When adsorbed TiI4 on hydroxylated anatase-TiO2(001), 4.7 terminal OH/nm² (non-dissociative adsorption, θ = 0.78 nm⁻²) is calculated with r2SCAN+rVV10 (remark: not checked against measurements; the real surface's reconstruction is left out), the adsorption energy (negative if bound) is -0.85 eV.
When C on Si's site next to a vacancy of Si in α-quartz SiO2 (space group P3221) (charge -3, spin 1/2, about C1 symmetry, nucleus: Si with 4 O at 1.60 to 1.62 Å, part of the defect, 4.0 Å from the atom with the most spin) is calculated with PBEsol on HSE06 geometries (remark: HSE06, which gave the structure, may spread the hole too far; the isotropic part lacks core polarization), the isotropic ²⁹Si hyperfine coupling a is 0.06 MHz and the axial ²⁹Si hyperfine coupling b (A∥ = a + 2b) is -0.20 MHz.
When HF<sub>2</sub>⁻-mediated Si–O bond scission in the SiO<sub>2</sub> model cluster Si(OSiH<sub>3</sub>)<sub>2</sub>(OCH<sub>3</sub>)-OSiH<sub>3</sub> in water (extra explicit waters: 3, etchant: 1 M, mechanism: associative) is calculated with ωB97M-V/SMD//B3LYP-D4 (remark: this method missed its lab check), the Gibbs energy of the reactant complex relative to the separated reactants (25 °C) is 28.2 kJ/mol, the Gibbs energy of the first transition state relative to the separated reactants (Si-F forms, 25 °C) is 49.3 kJ/mol, the Gibbs energy of the intermediate relative to the separated reactants (adduct, 25 °C) is 24.3 kJ/mol, the Gibbs energy of the second transition state relative to the separated reactants (Si-O breaks and H transfer, 25 °C) is 55.8 kJ/mol and the Gibbs energy of the product complex relative to the separated reactants (25 °C) is 9.1 kJ/mol.
We ran r2SCAN+rVV10 on a shorted capacitor of wurtzite Al0.75Sc0.25N (0001) between Ta-ended TaN(111) electrodes (8 cation planes thick, ordered alloy with zigzag chains of the rarer cation, rock-salt TaN strained to fit the film, abrupt single-domain model) (remark: not checked against measurements) and found that its lower principal strain of the electrode to fit the film (positive if tensile) is 3.4 % and its higher principal strain of the electrode to fit the film (positive if tensile) is 4.1 %.
When an In atom (with a share of the trapped electrons; neighbours O at 2.08, 2.11 and 2.27 Å; nearest metal Ga at 2.65 Å; 1.47 Å from the defect) at an O vacancy holding one H (charge -1; as H on metal; the missing O was bonded to 1 In and 2 Ga; nearest metals In at 1.5 Å, Ga at 1.7 Å, Ga at 2.7 Å, Ga at 3.5 Å and In at 3.7 Å) in amorphous In-Ga-O with In:Ga = 1:1 is calculated with r2SCAN ΔSCF (remark: not checked against measurements; a learned potential made the glass; metals trap two of the electrons, and in HSE06 such forms are almost never as stable as charge +1; without the cell's charged background, about 0.2 eV higher per unit of positive charge), the core-level In 3d binding-energy shift (relative to its element's mean in the defect-free film) is -0.30 eV.
When hydrogen trapped by the iridium vacancy in IrAl (space group Pm-3m, #221) (H neighboring 1 Ir and 4 Al, vacancy creation included, reference states: H<sub>2</sub>(g) for added H, elemental iridium for removed Ir) is calculated with RPBE on rescaled r2SCAN geometries (remark: not checked against measurements; the real crystal is probably full of vacancies, unlike this ideal one), the solution energy (without zero-point energy) is 1.40 eV and the solution energy (with zero-point energy from r2SCAN) is 1.48 eV.
When hexafluorobutadiene adsorbed on Si0.5Ge0.5(100)-(2×1), with one H on each dimer atom (coverage 0.82 × 10¹⁴ cm⁻², molecular state) is calculated with r2SCAN+rVV10 (remark: one random arrangement of the alloy; at best metastable, as a reacted form is lower in r2SCAN+rVV10), the net Bader charge on the adsorbate is -0.05 e and the vacuum level shift on adsorption is -0.17 eV.
When Nb_W point defect in suspended monolayer 2H-WSe<sub>2</sub> is calculated with HSE06 (remark: depends on the cell's size; such values missed their lab check), the transition level above valence band (+1/0) is -0.22 eV, the transition level below conduction band (+1/0) is 2.29 eV, the transition level relative to the vacuum level (+1/0) is -5.69 eV, the transition level above valence band (0/-1) is 0.51 eV, the transition level below conduction band (0/-1) is 1.57 eV and the transition level relative to the vacuum level (0/-1) is -4.97 eV.
We ran PBEsol on wurtzite AlN with 25% In on the cation sublattice, the In atoms filling neighboring basal planes in turn (relaxed lattice, Al<sub>36</sub>In<sub>12</sub>N<sub>48</sub> simulation cell) and found that its static permittivity perpendicular to c (at fixed strain) is 9.56 and its static permittivity along c (at fixed strain) is 10.52.
We ran PBE0-D3(BJ) on r2SCAN+rVV10 geometries on one Kr atom in BPSG oxide with atomic ratios B/Si = 3/14 and P/Si = 2/14 (simulation cell Si<sub>28</sub>B<sub>6</sub>P<sub>4</sub>O<sub>75</sub>) (energetically preferred site in one glass model, centered 2.9 Å from the nearest atom of the unperturbed network, closest approach Kr–O at 3.12 Å) (remark: not checked against measurements; the glass is a bond-switching model) and found that its solution energy (from the free gas, negative if bound) is -0.12 eV.
We ran optB88-vdW//r2SCAN+rVV10 on acetone adsorbed on clean TiN(100) surface (1.16 nm² surface unit cell) (remark: not checked against measurements) and found that its molecular adsorption energy (negative if bound) is -1.15 eV.
When gaseous AlH(iPr) (name: hydrido(isopropyl)aluminium) is calculated with B2GP-PLYP-D3(BJ)//ωB97X-D3(BJ) (remark: not checked against measurements), the vertical ionization energy is 7.09 eV, the vertical electron affinity is 0.58 eV, the adiabatic electron affinity is 0.93 eV and the anion vertical detachment energy is 1.18 eV.
When a Zn atom (bonded to 3 O; to 4 O without the defect; 2.45 Å from the defect) at an O vacancy holding two H (charge +2; as one H on metal and a hydroxyl; the missing O was bonded to 1 Ga and 2 Zn; nearest metals Ga at 1.8 Å, Zn at 2.5 Å, Zn at 2.8 Å, In at 3.1 Å and Ga at 3.7 Å) in low-density amorphous InGaZnO<sub>4</sub> (4.75 g/cm³) is calculated with HSE06 on r2SCAN geometries (remark: such values missed their lab check; a learned potential made the glass), the quadrupole coupling C_Q of ⁶⁷Zn is 52.6 MHz.
We ran ωB97M-V//ωB97X-D3(BJ) on gaseous MnCl (name: manganese monochloride) and found that its Mn 4s share of the orbital emptied by vertical ionization is 71 %, its Cl 3p share of the orbital emptied by vertical ionization is 14 %, its share of the orbital emptied by vertical ionization that lies outside the free atoms' occupied shells is 12 % and its root-mean-square radius of the orbital emptied by vertical ionization is 1.9 Å.
When the reaction CBrI<sub>3</sub>(g) + e⁻ → CBrI<sub>2</sub>⁺(g) + I⁻(g) + e⁻ is calculated with ωB97M-V//ωB97X-D3(BJ) (remark: not checked against measurements), the thermochemical threshold energy at 0 K is 6.24 eV.
We ran r2SCAN + Kubo-Greenwood on PBEsol geometries on randomly placed interstitial O atoms in Al (space group Fm-3m) (5.8 per 100 lattice sites, atoms at rest, averaged over directions) (remark: not checked against measurements) and found that its residual resistivity is 17.9 μΩ cm and its residual resistivity per defect concentration is 3.1 μΩ cm per % of sites.
We ran r2SCAN on regular O atom near the a-HfO<sub>2</sub>/a-In<sub>2</sub>O<sub>3</sub> interface (5.4 Å into the amorphous HfO2 from interface 1, total charge +1, reaction: O-H → H on another O, sought towards the channel's middle) (remark: one path at one site in one model; only H's modes are counted; not checked against measurements) and found that its zero-point correction to the forward barrier (with hydrogen) is -0.144 eV, its zero-point correction to the forward barrier (with deuterium) is -0.102 eV, its zero-point correction to the reverse barrier (with hydrogen) is -0.142 eV, its zero-point correction to the reverse barrier (with deuterium) is -0.101 eV, its zero-point correction to the reaction energy (with hydrogen) is -0.002 eV and its zero-point correction to the reaction energy (with deuterium) is -0.001 eV.
We ran LAK on r2SCAN geometries on an O atom (bonded to 2 In and 1 Ga; 3.45 Å from the defect) at an O vacancy (charge 0; the missing O was bonded to 2 In and 1 Ga; nearest metals Ga at 1.6 Å, In at 2.0 Å, In at 2.2 Å, Ga at 3.0 Å and In at 3.5 Å) in amorphous In-Ga-O with In:Ga = 3:1 (remark: such values missed their lab check; a learned potential made the glass) and found that its quadrupole coupling C_Q of ¹⁷O is 5.71 MHz.
We ran HSE06 ΔSCF on r2SCAN geometries on an O atom (neighbours Ga at 1.86 Å (which has 5 O), Ga at 1.89 Å (4 O), Ga at 1.89 Å (4 O)) in Ga<sub>2</sub>O<sub>3</sub> with an amorphous structure (pristine structure from quench run 3) (remark: not checked against measurements; a learned potential made the glass) and found that its core-level O 1s binding-energy shift (relative to its element's mean in the defect-free film) is 0.44 eV.
We ran PBEsol ΔSCF on r2SCAN+rVV10 geometries on a Si atom (bonded to 2 N and 2 C) of intact adsorbed SiMe2(NMe2)2 on Ir(111) (clean surface) (θ = 0.98 nm⁻²) (remark: not checked against measurements; the hole is probably overscreened in this small cell) and found that its core-level Si 2p3/2 binding-energy shift (relative to Si bonded to 2 N and 2 C in gaseous SiMe2(NMe2)2, after adding the adsorbate-free surface's work function) is 1.41 eV.
We ran LAK on PtAg<sub>3</sub> (space group Pm-3m, #221) (r2SCAN-optimized geometry) and found that its product ρλ of resistivity and mean free path (constant mean free path) is 10.7 ×10⁻¹⁶ Ω m².
When one CH4 molecule in amorphous SiBCN with 8% H (modelled as Si28B24N54C8H10) (at one cell's bottleneck, in a ring of 7 Si, 2 B and 9 N atoms, centred 1.58 Å from the nearest atom of the undisturbed glass, closest contact H to H 1.57 Å, at the transition state) is calculated with r2SCAN+rVV10 (remark: the glass is a bond-switching model; for the intact gas, which may also react with the glass), the harmonic wavenumber of the guest with the glass held still (13th highest mode) is 290 cm-1 and the harmonic wavenumber of the guest with the glass held still (14th highest mode) is 160 cm-1.
When the gas-phase DEA reaction GaF<sub>2</sub>(NH<sub>2</sub>) + e⁻ → GaF(NH<sub>2</sub>) + F⁻ is calculated with CCSD(T)//ωB97X-D3(BJ) (remark: not checked against measurements), the thermochemical threshold energy at 0 K is 2.17 eV.
We ran r2SCAN ΔSCF on r2SCAN+rVV10 geometries on a surface Ti atom (bonded to 8 Si, and to O of the adsorbate; 0.1 Å above the adsorbate-free surface's top heavy atom) beside intact adsorbed O2 on clean C54-TiSi<sub>2</sub>(001) (θ = 0.64 nm⁻²) (remark: its lab check passed, but had no case like this; the thin slab distorts; the surface is metastable, as it has a lower form; its calibration, in a metal, may not carry over; at best metastable, as a reacted form is lower) and found that its core-level Ti 2p3/2 binding energy (from the Fermi level, calibrated to one measured line) is 454.19 eV.
We ran optB88-vdW//rev-vdW-DF2 on cyclo[CH2CH2CH2CH2CH] adsorbed on Al-terminated Al3Ta(110) (remark: the same calculation in rev-vdW-DF2 missed its lab check) and found that its formation energy (against CH4(g) and H2(g)) is 3.47 eV.
We ran transition-state theory on optB88-vdW//r2SCAN+rVV10 on bis(ethylcyclopentadienyl)ruthenium adsorbed on a full inhibitor layer of pyridine (bound by pyridine → C5H4N* + ½ H2; 4.6 per nm²) on bare Mo(110) slab (1.54 nm² supercell, gas pressure 10 Pa) (remark: not checked against measurements; with estimated vibrations) and found that its log10 of the equilibrium fractional coverage by the intact molecule, ignoring reactions (250 °C) is -6.2.
When the reaction N-H* + Ru(EtCp)(NC4H4) → N-Ru(EtCp)* + pyrrole (Ru(EtCp)(NC4H4) = (ethylcyclopentadienyl)(pyrrolyl)ruthenium) on (0001) surface of β-Si<sub>3</sub>N<sub>4</sub> with 6.0 OH and 6.0 NH groups per square nanometre (1.50 nm² surface unit cell) is calculated with HSE06-D3(BJ)//r2SCAN+rVV10 (remark: r2SCAN+rVV10 missed its lab check on barriers; a higher saddle may lie on the way; other bonds change too; the saddle may be that of another motion; the slab has a lower form), the activation barrier (from the adsorbed state) is 1.48 eV and the transition-state energy (relative to the separated reactants) is 0.37 eV.
We ran r2SCAN-D4//PBE0-D3(BJ) on the gas-phase reaction GaH2Ph → GaH + C6H6 (remark: not checked against measurements) and found that its activation enthalpy at 298 K (one step) is 243.5 kJ/mol.
We ran RPBE on r2SCAN geometries on Ru on Si's site in TaSi2 (space group P6222) (rich limits set by the pure elements or spontaneous vacancies, ignoring other compounds) (remark: not checked against measurements) and found that its solution energy (Ta-rich, Ru from bulk Ru) is 0.63 eV and its solution energy (Si-rich, Ru from bulk Ru) is 1.30 eV.
When a free-standing 1.74 nm thick (112) film of TaP (space group I41md) (16 atomic layers, unlike faces with the top one Ta-terminated) is calculated with PBEsol on rescaled r2SCAN geometries (remark: functionals differ widely on its moments), the largest atomic magnetic moment is 0.00 μB.
We ran ωB97X-D3(BJ) on gaseous SnCl4(NCMe)⁺ (doublet, cation of: (acetonitrile)tetrachlorotin) and found that its highest Hirshfeld spin population on one Cl atom is 0.64 and its Hirshfeld spin population on the acetonitrile ligand is 0.00.
We ran ωB97M-V/C-PCM//B3LYP-D4 on HF attack in water that cleaves the Si–N bond at the SiH-NH corner of a Si<sub>4</sub>(NH)<sub>6</sub> cage (a model of silicon nitride with the other corners H-capped) (extra explicit waters: 3, etchant: 1 M, mechanism: associative) (remark: this method missed its lab check; in ωB97M-V/SMD it lies below a neighboring minimum, so is no barrier from that side) and found that its Gibbs energy of the second transition state relative to the separated reactants (Si-N breaks, 25 °C) is -44.9 kJ/mol.